DFT results

1. surface-hydroxylated m-HfO<sub>2</sub>(-111) (2.3 OH_t and 2.3 OH_br per nm²), surface Hf atom (bonded to 6 O, and to S of the adsorbate; 1.8 Å below the adsorbate-free surface's top heavy atom) beside intact adsorbed MeSH, surface coverage 0.76 nm⁻²: HSE06 ΔSCF on r2SCAN+rVV10 geometries (remark: its lab check passed, but had no case like this; less sure for a transition metal in a compound) Hf 4f7/2 binding energy shift relative to the substrate peak 0.13 eV
2. 4H-SiC, vanadium-for-silicon substitution complexed with a silicon antisite on the carbon site, 4H polytype, charge +2, Cs symmetry, local vibrational mode: the highest of 5, mainly a stretch of C-Si: PBEsol at r2SCAN's lattice (remark: may lie within the host's longitudinal optical band) wave number within the harmonic approximation 973 cm-1
3. clean (111) facet of Cu, tricarbonyl(trimethylenemethane)ruthenium adsorbed on a full inhibitor layer of 1-octanethiol (bound by OctSH → C8H17S* + ½ H2; 6.1 per nm²), supercell area of 1.48 nm²: rev-vdW-DF2//r2SCAN+rVV10 (remark: not checked against measurements) molecular adsorption energy (negative if bound) -0.28 eV
4. InGaZnO<sub>4</sub> with an amorphous structure, O atom (bonded to 1 In, 1 Ga and 2 Zn; to 1 In, 1 Ga and 1 Zn without the defect; 3.79 Å from the defect) at an O vacancy (charge +2; the missing O was bonded to 1 In, 1 Ga and 1 Zn; nearest metals In at 2.1 Å, Ga at 2.3 Å, Zn at 2.4 Å, In at 3.0 Å and In at 3.4 Å): LAK on r2SCAN geometries (remark: such values missed their lab check; a learned potential made the glass) oxygen-17 quadrupolar coupling C_Q 3.40 MHz
5. amorphous indium gallium zinc oxide with an atomic ratio of In:Ga:Zn = 5:1:6, O atom (bonded to 2 In and 2 Zn; 3.63 Å from the defect) (the higher in coupling of 2 such) at an O vacancy (charge 0; the missing O was bonded to 2 In and 2 Zn; nearest metals Zn at 1.7 Å, In at 1.8 Å, In at 2.0 Å, Zn at 2.4 Å and Zn at 3.1 Å): HSE06 on r2SCAN geometries (remark: such values missed their lab check; a learned potential made the glass) oxygen-17 quadrupolar coupling C_Q 3.09 MHz
6. antipolar Pbca phase of ZrO<sub>2</sub> with 6.25% Ce substitution on the cation sublattice, ε<sub>xx</sub> = ε<sub>yy</sub> = +2% referred to the polar phase's (111) plane, this phase's own lowest-energy orientation, one SQS realization, Zr<sub>30</sub>Ce<sub>2</sub>O<sub>64</sub>: r2SCAN (remark: not checked against measurements) film energy relative to the polar orthorhombic phase (Pca2_1) film 2.5 meV per formula unit
7. CH<sub>3</sub>CCHCCH<sub>3</sub> on the mixed cobalt/silicon-terminated CoSi<sub>2</sub> (110) surface: r2SCAN+rVV10//rev-vdW-DF2 (remark: the same calculation in rev-vdW-DF2 missed its lab check) formation energy referenced to gas-phase CH<sub>4</sub> and H<sub>2</sub> 3.66 eV
8. hexagonal Co [#194], random substitution of cobalt by phosphorus, c = 12.0/100 per lattice site, FM starting guess: PBEsol root-mean-square displacement of atoms from their ideal lattice positions 0.19 Å, largest principal strain against the perfect crystal at equal volume (in any cell, uncertain by up to 2 points) 1.0 %
9. gaseous VO2, name: vanadium dioxide: ωB97M-V//ωB97X-D3(BJ) V 3d character of the excess-electron orbital in the relaxed anion 79 %, O 2p character of the excess-electron orbital in the relaxed anion 13 %, proportion of the additional electron's orbital in the relaxed negative ion not described by the free atoms' occupied shells 8 %, r<sub>rms</sub> (added-electron orbital, anion at its optimized geometry) 1.2 Å
10. amorphous Si<sub>3</sub>N<sub>4</sub> surface with 4.3 NH<sub>2</sub> nm⁻² and 4.3 NH nm⁻², bis(cyclopentadienyl)ruthenium adsorbed on a full inhibitor layer of acetylacetone (enol) (bound by Hacac + NH2* → C5H7O2* + NH3; 3.4 per nm²), less one molecule per cell,, supercell area of 1.16 nm²: transition-state theory on optB88-vdW//r2SCAN+rVV10 (remark: not checked against measurements; one patch of a glass that a learned potential made; the slab has a lower form; with estimated vibrations) activation energy for molecular desorption from the Arrhenius equation at 250 °C 0.79 eV, log10 of the molecular desorption rate constant in s⁻¹ at 150 °C 6.9, log10 of the molecular desorption rate constant in s⁻¹ at 250 °C 8.7, log10 of the molecular desorption rate constant in s⁻¹ at 350 °C 9.9
11. gas-phase dissociation GeH3(NEtMe)⁺ → GeH3⁺ + NEtMe: ωB97M-V//ωB97X-D3(BJ) (remark: not checked against measurements) ΔE<sub>diss</sub>(0 K) 3.23 eV
12. tBuSH adsorbed on α-cristobalite SiO2(101) with 4.9 single silanols per nm², non-dissociative adsorption, θ = 0.61 nm⁻²: r2SCAN+rVV10 net charge of the adsorbed species by Bader partitioning 0.06 e, adsorption-induced change in vacuum level, ΔE<sub>vac</sub> -0.25 eV